With ωB97X-D3(BJ), we obtain for the product complex of the gas-phase reaction WF6 + Si(NH2)4 → W(NH2)F5 + SiF(NH2)3 (singlet; second reactant: a molecular model of an amino group; surface modeled: silicon nitride) a W–F distance (bond broken in the reaction) of 5.12 Å, a W–F Mayer BO (bond cleaved in the reaction) of 0.00, a Si–N distance (bond broken in the reaction) of 3.55 Å, a Si–N Mayer BO (bond cleaved in the reaction) of 0.00, a distance between the W and N atoms that become bonded in the reaction of 1.90 Å and a Mayer bond order (MBO) of the W–N bond created during the reaction of 1.45. With ωB97X-D3(BJ), we obtain for the gas-phase reaction WF6 + Si(O)(OSiH3)2 → W(OSiF(OSiH3)2)F5 (second reactant: a molecular model of a silanone, which is an Si=O; surface modeled: silica) a W–F bond distance (reacting bond, first reactant) of 1.84 Å, a Mayer bond order in reactant 1 of the W–F bond involved in the reaction of 1.09 and a Hirshfeld partial charge on the W atom of the first reactant of 0.99 e. Calculations on gaseous WF2(OH) (name: difluoro(hydroxo)tungsten) with ωB97X-D3(BJ) (remark: a ground state's spin is unsure) yield a r(W-F) (center to ligand) of 1.884 Å, an internuclear separation R(W–O) of 1.890 Å, a fluorine–tungsten–fluorine angle of 122 degrees and a bond angle ∠(F–W–O) of 119 degrees. Calculations on the product complex of the gas-phase ligand exchange WF6 + Al(N(CH3)2)3 → W(N(CH3)2)F5 + Al(N(CH3)2)2F (singlet) with ωB97X-D3(BJ) yield a W–F distance (bond broken in the reaction) of 2.16 Å, a W–F Mayer BO (bond cleaved in the reaction) of 0.42, an Al–N distance (bond broken in the reaction) of 3.55 Å, an Al–N Mayer BO (bond cleaved in the reaction) of 0.00, a distance between the W and N atoms that become bonded in the reaction of 1.91 Å and a Mayer bond order (MBO) of the W–N bond created during the reaction of 1.40. Calculations on gaseous WF2Cl2⁻ (doublet, anion of: dichlorodifluorotungsten) with ωB97X-D3(BJ) yield a r(W-F) (center to ligand) of 1.858 Å, a r(W-Cl) (center to ligand) of 2.358 Å, a chlorine–tungsten–chlorine angle of 180 degrees, a bond angle ∠(Cl–W–F) of 90 degrees and a fluorine–tungsten–fluorine angle of 180 degrees. With ωB97X-D3(BJ), we obtain for the protonolysis reaction WOF₄(g) + HI(g) → WOF₃I(g) + HF(g) a W–F bond distance (reacting bond, first reactant) of 1.85 Å, a Mayer bond order in reactant 1 of the W–F bond involved in the reaction of 1.02, a Hirshfeld partial charge on the W atom of the first reactant of 1.01 e, a R_H–I (reacting bond in reactant 2) of 1.61 Å and a Mayer bond order of the second reactant's reacting hydrogen–iodine bond of 0.99. With ωB97X-D3(BJ), we obtain for gaseous WFCl4 (name: tetrachlorofluorotungsten) an internuclear separation R(W–F) of 1.820 Å, a minimum center–ligand bond length r(W–Cl) of 2.227 Å, a max. central atom-ligand distance d(W-Cl) of 2.298 Å, a smallest chlorine–tungsten–chlorine angle of 91 degrees, a widest angle at tungsten between two W–Cl bonds of 176 degrees and a smallest angle between W–Cl and W–F bonds at the same W atom of 88 degrees. Calculations on the transition state of the gas-phase ligand exchange WOF4 + BH3 → WH(O)F3 + BH2F (singlet path, step 2 of 2) with ωB97X-D3(BJ) yield a W–F distance (bond broken in the reaction) of 2.60 Å, a W–F Mayer BO (bond cleaved in the reaction) of 0.09, a B–H distance (bond broken in the reaction) of 2.58 Å, a B–H Mayer BO (bond cleaved in the reaction) of 0.00, a distance between the W and H atoms that become bonded in the reaction of 1.73 Å and a Mayer bond order (MBO) of the W–H bond created during the reaction of 0.92. With ωB97X-D3(BJ), we obtain for gaseous WF4Cl2 (name: dichlorotetrafluorotungsten) a r(W-F) (center to ligand) of 1.837 Å, a r(W-Cl) (center to ligand) of 2.269 Å, a chlorine–tungsten–chlorine angle of 180 degrees, a bond angle ∠(Cl–W–F) of 90 degrees, a smallest fluorine–tungsten–fluorine angle of 90 degrees and a widest angle at tungsten between two W–F bonds of 180 degrees. Calculations on gaseous WFCl4⁺ (singlet, cation of: tetrachlorofluorotungsten) with ωB97X-D3(BJ) yield an internuclear separation R(W–F) of 1.837 Å, a minimum center–ligand bond length r(W–Cl) of 2.185 Å, a max. central atom-ligand distance d(W-Cl) of 2.215 Å, a smallest chlorine–tungsten–chlorine angle of 92 degrees, a widest angle at tungsten between two W–Cl bonds of 120 degrees and a smallest angle between W–Cl and W–F bonds at the same W atom of 88 degrees. Calculations on the reactant adduct in the vapor-phase protolysis step WF₆ + N₂H₄ → W(NH₂NH)F₅ + HF (singlet) with ωB97X-D3(BJ) yield a W–F distance (bond broken in the reaction) of 1.88 Å, a W–F Mayer BO (bond cleaved in the reaction) of 0.99, a H–N distance (bond broken in the reaction) of 1.02 Å, a H–N Mayer BO (bond cleaved in the reaction) of 0.94, a distance between the W and N atoms that become bonded in the reaction of 2.28 Å and a Mayer bond order (MBO) of the W–N bond created during the reaction of 0.62. With ωB97X-D3(BJ), we obtain for the homogeneous gas reaction in which WOF₄ and Zn(C₂H₅)₂ swap ligands to yield WO(C₂H₅)F₃ and Zn(C₂H₅)F a W–F bond distance (reacting bond, first reactant) of 1.85 Å, a Mayer bond order in reactant 1 of the W–F bond involved in the reaction of 1.02, a Hirshfeld partial charge on the W atom of the first reactant of 1.01 e, a R_Zn–C (reacting bond in reactant 2) of 1.96 Å, a Mayer bond order of the second reactant's reacting zinc–carbon bond of 0.97 and a Hirshfeld (stockholder) charge of zinc in the second reactant of 0.48 e.